Calculated properties

| compound | space group | system | method | remark | result |
|---|---|---|---|---|---|
| Σ37 (610)[001] symmetric tilt grain boundary in CsCl-type NiAl | - | - | LAK + Landauer transport | the same calculation in r2SCAN missed its lab check on pure metals' clean boundaries | RA product 0.499 fΩ m²; mean probability of electron backscattering at the interface 32.9 %; specific Landauer conductance (per unit area) 0.6589 ×10¹⁵ S/m² |
| Mg atom occupying an Cu site in amorphous Cu$_{50}$Ta$_{50}$ | - | average over sites | RPBE on r2SCAN geometries | not checked against measurements; a learned potential made the glass; only 2 sites gave a value; sites were chosen for an easy hop of the host's atom | dopant–vacancy pair binding energy, adjacent Cu vacancy, positive if attractive 0.29 eV |
| one Au adatom on unsupported pentagonal single-layer PdS$_2$ | - | - | HSE | such sites, shapes and spins missed their lab check | total magnetic moment (spin only) in charge state +1 0.0 μB; nearest-neighbor Au–S distance in charge state +1 2.25 angstrom; Au height above the top atomic layer in charge state +1 2.07 angstrom; Au Bader charge, charge state +1 0.28 e; total magnetic moment (spin only) in charge state 0 1 μB; nearest-neighbor Au–S distance in charge state 0 2.40 angstrom |
| isolated system of one neutral cadmium atom and one neutral indium atom | - | lowest-energy electronic solution found, head-on encounter, energy as E$_{CM}$ | scalar-relativistic MP2 | not checked against measurements | distance of closest approach at 1 eV 2.255 angstrom; distance of closest approach at 3 eV 2.047 angstrom; distance of closest approach at 10 eV 1.776 angstrom; distance of closest approach at 30 eV 1.516 angstrom; distance of closest approach at 100 eV 1.235 angstrom; distance of closest approach at 300 eV 0.977 angstrom |
| α-Al$_2$O$_3$ | R$\bar{3}$c | manganese incorporated on the aluminum sublattice, most favourable atomic arrangement for each defect charge | HSE | not checked against measurements | relaxation volume ΔV$_{rel}$ of the -1 charge state, Fermi energy at the valence band edge 8.2 Å³; V$_{rel}$ (q = -1, E$_F$ = CBM) 0.0 Å³ |
| dried amorphous SiO$_2$ surface with strained, exposed Si and a free OH density of 1.4 nm⁻² | - | C atom (bonded to 2 H and 2 C; one of 2 alike) of intact adsorbed butanal, surface concentration Γ = 0.69 nm⁻² | r2SCAN ΔSCF on r2SCAN+rVV10 geometries | its lab check passed, but had no case like this; one small patch, and a learned potential made the glass; the surface is metastable, as it has a lower form; at best metastable, as a reacted form is lower | C 1s BE (vs. E$_{vac}$ of the adsorbate-free surface, one-point calibration to experiment) 291.91 eV |
| first intermediate in the aqueous cleavage of the Sn-O bond of Sn(OH)3-OSi(OH)3 (a cluster model of a silicate of Sn) by H3PO4 | - | 3 further explicit waters, etchant at 1 mol/L, a path on which the metal first binds the new group; at this point: with the bond whole and a new group other than water on the metal | ωB97M-V/SMD//B3LYP-D4 | - | WBI of the Sn–O bond to the leaving group 0.56; q$_{IAO}$(central Sn) 1.99 e; IAO charge q(O) of the leaving atom -1.04 e |
| baddeleyite (ZrO$_2$) | - | fluorine incorporated on the oxygen sublattice, O site with CN = 3, q = +1, excl. free-carrier scattering, direction-averaged | r2SCAN + T-matrix and Boltzmann transport | this method missed its lab check on dopants that give free carriers; the defect's scattering is probably a little low; the host's anharmonic force constants fit less well than usual | critical defect density n$_c$ for a 10% loss of lattice thermal conductivity (LTC) at 300 K 3.6e+20 per cm³ |
| a-In-Ga-O (In:Ga = 1:1) containing an H_i defect | - | average over sites | HISS + transition-state theory with r2SCAN prefactors | a learned potential made the glass; not checked against measurements; only 9 of 32 sites gave a value; in r2SCAN it would probably ionise first at some sites; a larger cell would probably lower r2SCAN's barrier at some sites | base-10 logarithm of the transition-state-theory rate (per second) for metal-bound H to hydroxyl conversion over the lowest barrier, q = -1, 100 °C -3.9; base-10 logarithm of the transition-state-theory rate (per second) for metal-bound H to hydroxyl conversion over the lowest barrier, q = -1, 250 °C 1.0; base-10 logarithm of the transition-state-theory rate (per second) for metal-bound H to hydroxyl conversion over the lowest barrier, q = -1, 400 °C 3.8 |
| single molybdenum adatom on a bare TaC(100) surface | - | - | r2SCAN+rVV10 | - | nearest C neighbor distance at the minimum-energy binding site 1.89 angstrom; height h at the preferred adsorption site, above the top atom of the clean surface 1.77 angstrom; Bader charge at the most stable site 0.07 e; adatom local spin magnetic moment, magnitude, by Hirshfeld analysis at the energetically most favourable site 1.25 μB |
| isolated system of one neutral sodium atom and one neutral gallium atom | - | lowest-energy electronic solution found, head-on encounter, energy as E$_{CM}$ | scalar-relativistic r2SCAN | not checked against measurements | distance of closest approach at 1 eV 2.045 angstrom; distance of closest approach at 3 eV 1.776 angstrom; distance of closest approach at 10 eV 1.421 angstrom; distance of closest approach at 30 eV 1.133 angstrom; distance of closest approach at 100 eV 0.876 angstrom; distance of closest approach at 300 eV 0.656 angstrom |
| monoclinic HfO$_2$ | - | interstitial molybdenum, charge +1, spin 1/2, about C1 symmetry, nucleus: Hf with 7 O at 2.10 to 2.26 Å, 2.85 Å from the atom with the most spin | PBEsol on HSE06 geometries | - | Voronoi atomic spin population ρ 0.010 electrons |
| amorphous Si$_3$N$_4$ with 4.3 NH$_2$ and 4.3 NH per 100 Å² of surface | - | reaction N-[C2H6ClSi]* + HfCl4 → N-HfCl3* + [C2H6ClSi]Cl at a full inhibitor layer of dichlorodimethylsilane (bound by SiMe2Cl2 + H* → SiC2H6Cl* + HCl; 2.6 per nm²), surface cell area 1.16 nm², p = 10 Pa | transition-state theory on rev-vdW-DF2//r2SCAN+rVV10 | not checked against measurements; a higher saddle may lie on the way; its edge-sharing tetrahedra may be unusually reactive; one patch of a glass that a learned potential made; the slab has a lower form; with estimated vibrations | lg(r$_{net}$ / s⁻¹) per site, competing pathways excluded, T = 150 °C -33.7; lg(r$_{net}$ / s⁻¹) per site, competing pathways excluded, T = 250 °C -27.8; lg(r$_{net}$ / s⁻¹) per site, competing pathways excluded, T = 350 °C -23.7 |
| tetragonal PbTiO$_3$(001) thin film (space group P4mm) with platinum (001) top and bottom electrodes shorted together | - | 17 cation planes thick, ending in TiO2, fcc Pt strained to fit the film, abrupt single-domain model, with Sn in place of all the outermost cations at its top interface, polarized away from the top interface, at the interface that the polarization points toward | r2SCAN+rVV10 | not checked against measurements | surface density of contacts between the film's Ti and the electrode's Pt 26.6 per nm²; shortest Ti(film)–Pt(electrode) distance 2.84 angstrom; average Ti(film)–Pt(electrode) bond length 2.84 angstrom |
| wurtzite Al$_{0.75}$Sc$_{0.25}$N doped with 8.33% B on the cation sites | - | (0001) film, in-plane biaxial strain -2%, a single quasi-random Al$_{32}$Sc$_{12}$B$_4$N$_{48}$ configuration | r2SCAN+rVV10 | not checked against measurements | unit-cell dimension a 3.142 angstrom; c-axis length 5.051 angstrom |
| Rh adatom bearing a cyclic CH$_2$CH$_2$CHCHCH$_2$CHCHCH ligand on Rh(211) | - | - | optB88-vdW//rev-vdW-DF2 | the same calculation in rev-vdW-DF2 missed its lab check | energy of formation from Rh(s), CH$_4$(g) and H$_2$(g) 6.04 eV |
| cubic In$_2$O$_3$ | - | oxygen self-interstitial neighboring interstitial hydrogen, charge -1, C3 symmetry, local vibrational mode: the 2nd highest of 5, a bend or wag of H across its bond to O, 2-fold degenerate | RPBE at r2SCAN's lattice | - | harmonic wavenumber 850 1/cm |
| one Ir atom adsorbed on 6% biaxially tensile-strained free-standing pristine monolayer 1H-MoS$_2$ | - | - | rev-vdW-DF2 on r2SCAN+rVV10 geometries | the same calculation in r2SCAN+rVV10 missed its lab check | E$_{ads}$ at the most favorable site, referenced to the isolated atom, positive for binding 5.08 eV; saddle-point energy for passing through, measured from the free-atom limit -3.67 eV |
| H-terminated Si$_{0.5}$Ge$_{0.5}$(100)-(2×1) (one H per dimer atom) | - | reaction Ge-H* + SiMe3(NMe2) → Ge-SiMe3* + HNMe2 (SiMe3(NMe2) = (dimethylamino)trimethylsilane), 1.22 nm² periodic slab model | optB88-vdW//r2SCAN+rVV10 | r2SCAN+rVV10 missed its lab check on barriers; one random arrangement of the alloy | activation energy E$_a$ referenced to the adsorbed state 0.85 eV; ΔE$_{TS}$ (vs. separated reactants) 0.23 eV |
| Y-substituted rutile TiO$_2$ (8-f.u. supercell, 2 Y_Ti, 1 oxygen vacancy) | - | lowest-energy config. found, film: (110), biaxial strain: -2%, SG P1, axes: ideal rutile with a ≤ b, single domain, const. strain, T = 0 K | LDA | the same calculation in r2SCAN+rVV10 missed its lab check; for one orientation of the dopants; the cell is polar, so this may be a frozen ferroelectric's response; undoped rutile TiO2 comes out much too soft | ⟨ε$_s$⟩ 30.5; out-of-plane static dielectric constant 15.5; total (electronic + ionic) dielectric constant along a 30.9; static dielectric constant along b 24.2; static k value in the c direction 36.4 |
| gaseous TiCl2I⁺ | - | singlet, cation of: dichloroiodotitanium | ωB97X-D3(BJ) | - | vibrational wavenumber in the harmonic approximation (mode 1 out of 6, lowest first) 88 1/cm; vibrational wavenumber in the harmonic approximation (mode 2 out of 6, lowest first) 103 1/cm; vibrational wavenumber in the harmonic approximation (mode 3 out of 6, lowest first) 120 1/cm; vibrational wavenumber in the harmonic approximation (mode 4 out of 6, lowest first) 353 1/cm; vibrational wavenumber in the harmonic approximation (mode 5 out of 6, lowest first) 532 1/cm; vibrational wavenumber in the harmonic approximation (mode 6 out of 6, lowest first) 582 1/cm |
| reaction PHCl(g) → PH(g) + Cl(g) | - | - | PBE0-D3(BJ)//ωB97X-D3(BJ) | not checked against measurements | D_0 3.38 eV |
| B2 ScRu | Pm-3m | (110) top surface, current in that plane and perpendicular to [001], single crystal with fully diffuse surfaces | r2SCAN + a Boltzmann size-effect model | not checked against measurements; its bulk resistivity comes from a calculation that missed its lab check | ρ(295 K) of a square wire, w = h = 5 nm 21.3 μΩ cm; ρ(295 K) of a square wire, w = h = 10 nm 14.0 μΩ cm; ρ(295 K) of a square wire, w = h = 20 nm 10.2 μΩ cm |
| Al-terminated Al$_3$Ta(110) with one Ta atom 4.0 Å below the surface replaced by O | - | oxygen relaxes away from the ideal site | BEEF-vdW on rescaled rev-vdW-DF2 geometries | the same calculation in rev-vdW-DF2 missed its lab check on pure metals | energy to replace one tantalum atom with oxygen, using gaseous H$_2$O minus H$_2$ as the source and solid tantalum as the sink 0.95 eV |
| MgO | Fm$\bar{3}$m | niobium incorporated on the magnesium sublattice | DD-RSH-CAM | less sure for a partly filled d or f shell; the host's gap may be too wide | transition level ε(+3/+2) measured from the VBM 3.79 eV; transition level ε(+3/+2) measured down from the CBM 4.73 eV; transition level ε(+2/+1) measured from the VBM 4.88 eV; transition level ε(+2/+1) measured down from the CBM 3.65 eV; transition level ε(+1/0) measured from the VBM 5.96 eV; transition level ε(+1/0) measured down from the CBM 2.57 eV |
| disordered RuO$_2$/Ru(0001) with 3.8 OH nm⁻², a stand-in for ruthenium's native oxide | - | reaction Ru(tmm)(CO)3 → Ru(tmm)(CO)2* + CO (Ru(tmm)(CO)3 = tricarbonyl(trimethylenemethane)ruthenium) at a full inhibitor layer of butanethiol (bound by BuSH + OH* → C4H9S* + H2O; 3.8 per nm²), 1.57 nm² periodic slab model | rev-vdW-DF2//r2SCAN+rVV10 | not checked against measurements; a higher saddle may lie on the way; from a constrained structure, not a true saddle; its electronic state is in doubt; one patch of a glass that a learned potential made; other bonds change too; the true top may be higher | ΔE$_{TS}$ (vs. separated reactants) 2.67 eV; activation energy E$_a$ referenced to the adsorbed state 3.20 eV; ΔE‡ shift of the TS level by the inhibitor (inhibited − uninhibited, best site on each) 2.08 eV |
| TiO$_2$:Ge (rutile, 3 Ge_Ti in 8 f.u.) | - | one quasi-random cell, stress-free, space group C2/m, the ideal rutile cell's axes a ≤ b | GGA-PBEsol | the same calculation in PBEsol on the r2SCAN+rVV10 structure missed its lab check | high-frequency dielectric constant along a 5.98; high-frequency dielectric constant along b 5.98; optical dielectric constant along the c axis 7.05 |
| amorphous In-Zn-O with In:Zn = 1:2 | - | In atom (neighbours O at 2.04, 2.11, 2.16 and 2.29 Å; nearest metal Zn at 2.83 Å; 2.13 Å from the defect) with the most spin in its sphere at an O vacancy (charge +1; the missing O was bonded to 4 In; nearest metals In at 1.9 Å, In at 2.1 Å, In at 2.5 Å, Zn at 2.9 Å and In at 2.9 Å) | HSE06 on r2SCAN geometries | a learned potential made the glass; it may ionize in a larger cell; this form is never the stable one in HSE06 | local s spin magnetization inside the PAW sphere 0.072 electrons; p-electron spin moment of the atom within its PAW sphere 0.051 electrons; local d spin magnetization in the PAW sphere 0.010 electrons |
| Au | Fm$\bar{3}$m | J ⟂ [1$\bar{1}$0] within the (110) surface plane, single crystal, Fuchs-Sondheimer-type diffuse surfaces with p = 0 | r2SCAN + a Boltzmann size-effect model | - | thin-film resistivity at 295 K and 5 nm thickness 13.0 μΩ cm; thin-film resistivity at 295 K and 10 nm thickness 8.06 μΩ cm; thin-film resistivity at 295 K and 20 nm thickness 5.40 μΩ cm |
| the gas-phase dissociative ionization e⁻ + TeH(SH) → Te(SH)⁺ + H + 2 e⁻ | - | - | CCSD(T)//ωB97X-D3(BJ) | not checked against measurements; a ground state's spin is unsure | reaction threshold energy from thermochemistry at 0 K 11.09 eV |
| transition state in the aqueous cleavage of the Ge-Si bond of Ge(SiH3)2(OH)-SiH3 (a cluster model of SiGe) by water | - | 3 further explicit waters, in pure water, direct path with no adduct; at this point: Ge-O forms, Ge-Si breaks and H transfer | B3LYP-D4/C-PCM | - | Ge-Si bond distance (bond to the leaving group) 3.547 angstrom; imaginary frequency magnitude 47 1/cm; bond-forming Ge–O distance 1.934 angstrom; angle between the forming bond and the leaving-group bond 65 ° |
| SiCl2I adsorbed on Ni/Si-terminated NiSi(111) | - | - | RPBE//rev-vdW-DF2 | the same calculation in rev-vdW-DF2 missed its lab check | ΔE$_f$ [HCl(g)/SiH$_4$(g)/HI(g)/H$_2$(g) reference] -2.44 eV |